{"compound": "C (carbon)", "space_group": "Fd3̄m, no. 227", "system": "H in an interstitial position, charge 0, spin 1/2, about D3d symmetry, nucleus: C with 4 C at 1.48 to 1.55 Å, 1.48 Å from the atom with the most spin, mean of 6 alike", "method": "DFT-HSE06", "¹³C hyperfine tensor eigenvalue with the smallest absolute value [MHz]": -15.0, "intermediate-magnitude principal value of the ¹³C hyperfine tensor [MHz]": -16.4, "¹³C hyperfine tensor eigenvalue with the largest absolute value [MHz]": -17.5, "core spin-polarisation contribution to the ¹³C Fermi contact term [MHz]": 2.16}
{"compound": "4H-carborundum", "system": "complex of N in an interstitial position and N in an interstitial position, 4H polytype, charge +1, spin 1/2, about C1 symmetry, nucleus: C with 2 N at 1.39 to 1.43 Å and 3 Si at 1.90 to 2.24 Å, 1.43 Å from the atom with the most spin", "method": "DFT-HSE06", "remark": "this charge is never the stable one", "¹³C hyperfine tensor eigenvalue with the smallest absolute value [MHz]": 30.8, "intermediate-magnitude principal value of the ¹³C hyperfine tensor [MHz]": -31.0, "¹³C hyperfine tensor eigenvalue with the largest absolute value [MHz]": -32.6, "core spin-polarisation contribution to the ¹³C Fermi contact term [MHz]": -21.3}